DFT results

With r²SCAN, we obtain for an O atom (neighbours Zn at 1.80 Å (which has 3 O), Ga at 1.91 Å (4 O), Zn at 2.08 Å (4 O); 2.21 Å from the defect) at an O vacancy (charge +2; the missing O was bonded to 1 Ga and 3 Zn; nearest metals Ga at 2.0 Å, Zn at 2.1 Å, Zn at 2.6 Å, Zn at 2.7 Å and Ga at 3.2 Å) in a-Ga-Zn-O (cation ratio Ga:Zn = 1:5) (remark: such values missed their lab check; a learned potential made the glass) a quadrupole coupling C_Q of ¹⁷O of 4.67 MHz and a field-gradient asymmetry η of 0.64. Calculations on an O atom (bonded to 2 In and 1 Ga; 2.99 Å from the defect) at interstitial H (charge +1; as a hydroxyl; nearest metals Ga at 2.4 Å, In at 2.5 Å, Ga at 2.5 Å, Ga at 2.8 Å and Ga at 3.0 Å) in amorphous In-Ga-Zn-O (In:Ga:Zn = 2:3:1) with r²SCAN (remark: such values missed their lab check; a learned potential made the glass; includes a lasting rearrangement of the glass) yield a quadrupole coupling C_Q of ¹⁷O of 6.00 MHz and a field-gradient asymmetry η of 0.66. Calculations on an O atom (bonded to 3 In; 3.34 Å from the defect) at an O vacancy (charge +2; the missing O was bonded to 2 In and 1 Ga; nearest metals Ga at 2.1 Å, In at 2.2 Å, In at 2.3 Å, In at 3.1 Å and Zn at 3.4 Å) in amorphous In-Ga-Zn-O (In:Ga:Zn = 3:1:1) with LAK on r²SCAN geometries (remark: such values missed their lab check; a learned potential made the glass; the sign means little, as η is near 1) yield a quadrupole coupling C_Q of ¹⁷O of -3.41 MHz. With HSE06 on r²SCAN geometries, we obtain for an O atom (bonded to 4 In; 2.84 Å from the defect) at an O vacancy holding one H (charge +1; as H on metal; the missing O was bonded to 2 In and 2 Zn; nearest metals Zn at 1.9 Å, In at 2.1 Å, Zn at 2.6 Å, In at 3.0 Å and In at 3.6 Å) in a-In-Zn-O (cation ratio In:Zn = 1:1) (remark: such values missed their lab check; a learned potential made the glass) a quadrupole coupling C_Q of ¹⁷O of 1.58 MHz. With HSE06 on r²SCAN geometries, we obtain for an O atom (bonded to 2 In and 2 Zn at 1.93 to 2.26 Å) in amorphous In-Zn oxide (In:Zn = 5:1) (defect-free, quenched sample 7) (remark: such values missed their lab check; a learned potential made the glass) a quadrupole coupling C_Q of ¹⁷O of -1.69 MHz. Calculations on an O atom (bonded to 2 In and 1 Ga; to 1 In and 2 Ga without the defect; 2.45 Å from the defect) at interstitial H (charge -1; as H on metal; nearest metals Ga at 1.5 Å, In at 2.5 Å, Ga at 2.8 Å, Ga at 2.9 Å and Ga at 3.2 Å) in a-In-Ga-O (cation ratio In:Ga = 1:5) with r²SCAN (remark: such values missed their lab check; a learned potential made the glass; usually not the lowest form at this charge) yield a quadrupole coupling C_Q of ¹⁷O of 5.80 MHz and a field-gradient asymmetry η of 0.76. Calculations on an O atom (bonded to 3 In at 2.06 to 2.28 Å) in amorphous In-Ga oxide (In:Ga = 2:1) (defect-free, quenched sample 3) with r²SCAN (remark: such values missed their lab check; a learned potential made the glass) yield a quadrupole coupling C_Q of ¹⁷O of 6.38 MHz and a field-gradient asymmetry η of 0.32. Calculations on an O atom (bonded to 1 In and 2 Ga; 2.65 Å from the defect) at an O vacancy holding one H (charge -1; as H on metal; the missing O was bonded to 3 In and 1 Ga; nearest metals In at 1.6 Å, Ga at 1.7 Å, In at 2.4 Å, In at 2.4 Å and Ga at 3.6 Å) in amorphous In-Ga oxide (In:Ga = 1:1) with HSE06 on r²SCAN geometries (remark: such values missed their lab check; a learned potential made the glass; metals trap two of the electrons, and in HSE06 such forms are almost never as stable as charge +1) yield a quadrupole coupling C_Q of ¹⁷O of 5.21 MHz. With LAK on r²SCAN geometries, we obtain for an O atom (bonded to 3 Ga; 3.00 Å from the defect) at an O vacancy (charge 0; the missing O was bonded to 2 Ga and 1 Zn; nearest metals Ga at 1.4 Å, Ga at 1.6 Å, Zn at 2.4 Å, Ga at 3.1 Å and Ga at 3.3 Å) in a-Ga-Zn-O (cation ratio Ga:Zn = 2:1) (remark: such values missed their lab check; a learned potential made the glass) a quadrupole coupling C_Q of ¹⁷O of 5.98 MHz. With r²SCAN, we obtain for an O atom (bonded to 3 In and 2 Zn; 3.55 Å from the defect) at interstitial H (charge +1; as a hydroxyl; nearest metals In at 2.3 Å, In at 2.5 Å, In at 2.6 Å, Zn at 2.7 Å and In at 2.8 Å) in amorphous In-Ga-Zn-O (In:Ga:Zn = 3:2:1) (remark: such values missed their lab check; a learned potential made the glass; the sign means little, as η is near 1) a quadrupole coupling C_Q of ¹⁷O of -1.20 MHz and a field-gradient asymmetry η of 0.94. Calculations on an O atom (bonded to 2 Ga and 1 Zn; 3.37 Å from the defect) at an O vacancy (charge +2; the missing O was bonded to 4 Zn; nearest metals Zn at 1.8 Å, Zn at 2.1 Å, Zn at 2.4 Å, Zn at 2.5 Å and Ga at 3.0 Å) in a-Ga-Zn-O (cation ratio Ga:Zn = 1:1) with r²SCAN (remark: such values missed their lab check; a learned potential made the glass) yield a quadrupole coupling C_Q of ¹⁷O of -4.81 MHz and a field-gradient asymmetry η of 0.81. Calculations on an O atom (bonded to 2 Ga and 1 Zn; 3.43 Å from the defect) at an O vacancy (charge +2; the missing O was bonded to 1 In and 2 Ga; nearest metals Ga at 2.0 Å, In at 2.6 Å, Zn at 2.8 Å, Ga at 2.8 Å and Ga at 3.2 Å) in amorphous InGaZnO4 of low density (5.24 g/cm³) with LAK on r²SCAN geometries (remark: such values missed their lab check; a learned potential made the glass; includes a lasting rearrangement of the glass) yield a quadrupole coupling C_Q of ¹⁷O of 4.49 MHz. With LAK on r²SCAN geometries, we obtain for an O atom (bonded to 3 In and 1 Zn; 3.12 Å from the defect) at interstitial H (charge -1; as H on metal; nearest metals Zn at 1.7 Å, In at 1.9 Å, Zn at 2.5 Å, Ga at 2.9 Å and In at 3.2 Å) in amorphous In-Ga-Zn oxide (In:Ga:Zn = 5:1:3) (remark: such values missed their lab check; a learned potential made the glass; usually not the lowest form at this charge) a quadrupole coupling C_Q of ¹⁷O of 2.48 MHz. With HSE06 on r²SCAN geometries, we obtain for an O atom (bonded to 1 In, 1 Ga and 2 Zn; 3.83 Å from the defect) at an O vacancy (charge 0; the missing O was bonded to 2 Ga and 2 Zn; nearest metals Ga at 1.5 Å, Ga at 1.6 Å, Zn at 2.5 Å, Zn at 2.8 Å and Zn at 3.3 Å) in amorphous In-Ga-Zn-O (In:Ga:Zn = 1:1:4) (remark: such values missed their lab check; a learned potential made the glass; includes a lasting rearrangement of the glass) a quadrupole coupling C_Q of ¹⁷O of -3.52 MHz. Calculations on an O atom (bonded to 3 In and 1 Ga; to 2 In and 1 Ga without the defect; 2.49 Å from the defect) at interstitial H (charge -1; as H on metal; nearest metals Ga at 1.7 Å, In at 2.1 Å, Ga at 2.5 Å, Ga at 3.1 Å and Ga at 3.4 Å) in a-In-Ga-O (cation ratio In:Ga = 1:2) with HSE06 on r²SCAN geometries (remark: such values missed their lab check; a learned potential made the glass; usually not the lowest form at this charge) yield a quadrupole coupling C_Q of ¹⁷O of 0.73 MHz. With r²SCAN, we obtain for an O atom (bonded to 3 Ga; 3.11 Å from the defect) at an O vacancy holding two H (charge +2; as one H on metal and a hydroxyl; the missing O was bonded to 3 Ga; nearest metals Ga at 1.8 Å, Ga at 2.0 Å, Ga at 2.2 Å, Ga at 3.1 Å and Zn at 3.6 Å) in a-Ga-Zn-O (cation ratio Ga:Zn = 5:1) (remark: such values missed their lab check; a learned potential made the glass) a quadrupole coupling C_Q of ¹⁷O of 4.08 MHz and a field-gradient asymmetry η of 0.78. Calculations on an O atom (bonded to 2 In, 1 Ga and 1 Zn; 2.82 Å from the defect) at an O vacancy with one H 2.4 Å away (charge -1; as H on metal; the missing O was bonded to 2 In, 1 Ga and 1 Zn; the metals nearest to the vacant site are In at 1.7 Å, Ga at 1.9 Å, Zn at 2.3 Å, In at 2.6 Å and Zn at 3.4 Å) in amorphous In-Ga-Zn-O (In:Ga:Zn = 1:3:6) with HSE06 on r²SCAN geometries (remark: such values missed their lab check; a learned potential made the glass; it may ionize in a larger cell; metals trap two of the electrons, and in HSE06 such forms are almost never as stable as charge +1) yield a quadrupole coupling C_Q of ¹⁷O of -2.16 MHz. With LAK on r²SCAN geometries, we obtain for an O atom (bonded to 2 In and 2 Zn; 3.75 Å from the defect) at interstitial H (charge -1; as a hydroxyl; nearest metals Zn at 2.4 Å, Zn at 2.4 Å, In at 2.6 Å, In at 2.7 Å and Zn at 2.7 Å) in a-In-Zn-O (cation ratio In:Zn = 1:2) (remark: such values missed their lab check; a learned potential made the glass; it may ionize in a larger cell; metals trap two of the electrons, and in HSE06 such forms are almost never as stable as charge +1; includes a lasting rearrangement of the glass) a quadrupole coupling C_Q of ¹⁷O of -1.36 MHz. Calculations on an O atom (bonded to 1 Ga and 2 Zn; 1.71 Å from the defect) at interstitial H (charge -1; as a hydroxyl; nearest metals Zn at 2.4 Å, Zn at 2.4 Å, Zn at 2.4 Å, Zn at 2.7 Å and Ga at 2.9 Å) in a-Ga-Zn-O (cation ratio Ga:Zn = 1:2) with LAK on r²SCAN geometries (remark: such values missed their lab check; a learned potential made the glass; it may ionize in a larger cell; metals trap two of the electrons, and in HSE06 such forms are almost never as stable as charge +1; includes a lasting rearrangement of the glass) yield a quadrupole coupling C_Q of ¹⁷O of 2.89 MHz. Calculations on an O atom (bonded to 4 In; 2.82 Å from the defect) at interstitial H (charge -1; as a hydroxyl; nearest metals In at 2.5 Å, In at 2.6 Å, In at 2.6 Å, In at 2.7 Å and In at 3.0 Å) in amorphous In2O3 (a-In2O3) with HSE06 on r²SCAN geometries (remark: such values missed their lab check; a learned potential made the glass; it may ionize in a larger cell; metals trap two of the electrons, and in HSE06 such forms are almost never as stable as charge +1; includes a lasting rearrangement of the glass) yield a quadrupole coupling C_Q of ¹⁷O of 3.05 MHz. With LAK on r²SCAN geometries, we obtain for an O atom (bonded to 3 Ga; 3.89 Å from the defect) at interstitial H (charge +1; as a hydroxyl; nearest metals Ga at 2.4 Å, Ga at 2.4 Å, Ga at 2.8 Å, Zn at 2.9 Å and Ga at 3.0 Å) in amorphous In-Ga-Zn-O (In:Ga:Zn = 1:4:1) (remark: such values missed their lab check; a learned potential made the glass) a quadrupole coupling C_Q of ¹⁷O of 5.42 MHz. With r²SCAN, we obtain for an O atom (bonded to 2 Ga; to 3 Ga without the defect; 1.60 Å from the defect) at interstitial H (charge -1; as a hydroxyl; nearest metals Ga at 2.4 Å, Ga at 2.4 Å, Ga at 2.5 Å, Ga at 3.0 Å and Ga at 3.2 Å) in amorphous Ga2O3 (remark: such values missed their lab check; a learned potential made the glass; metals trap two of the electrons) a quadrupole coupling C_Q of ¹⁷O of 4.78 MHz and a field-gradient asymmetry η of 0.59. Calculations on an O atom (bonded to 1 In, 1 Ga and 1 Zn; 3.84 Å from the defect) at an O vacancy with one H 2.2 Å away (charge -1; as H on metal; the missing O was bonded to 1 In and 3 Zn; the metals nearest to the vacant site are Zn at 1.5 Å, In at 1.9 Å, Zn at 2.4 Å, Zn at 2.5 Å and Zn at 3.7 Å) in amorphous In-Ga-Zn-O (In:Ga:Zn = 2:1:2) with r²SCAN (remark: such values missed their lab check; a learned potential made the glass; metals trap two of the electrons, and in HSE06 such forms are almost never as stable as charge +1) yield a quadrupole coupling C_Q of ¹⁷O of 4.47 MHz and a field-gradient asymmetry η of 0.45. Calculations on an O atom (bonded to 4 Zn; 3.64 Å from the defect) at an O vacancy holding two H (charge 0; as two H on metals; the missing O was bonded to 4 Zn; nearest metals Zn at 1.9 Å, Zn at 1.9 Å, Zn at 2.3 Å, Zn at 2.4 Å and Zn at 3.1 Å) in a-In-Zn-O (cation ratio In:Zn = 1:5) with LAK on r²SCAN geometries (remark: such values missed their lab check; a learned potential made the glass) yield a quadrupole coupling C_Q of ¹⁷O of -2.56 MHz.